PW91 run on AlNb2Mo3Co7 (R3m) finished: magnetic moment per atom = 0.11 μ_B/atom
SCAN run on Pb2TiVO6 (No. 123) (remark: doubtful: it includes the strain energy of another functional's geometry) finished: ΔE_f = -2.36 eV atom⁻¹
PW91 run on ordered Cd0.25Mg0.75S (No. 38) finished: ΔE_f = -1.26 eV atom⁻¹
PET-MAD-S 1.6 (machine-learned potential) run on PdNiSi2 (P4mm), at 3 GPa finished: lowest q = 0 optical phonon frequency ν_opt (minus sign if imaginary) = 145.3 cm⁻¹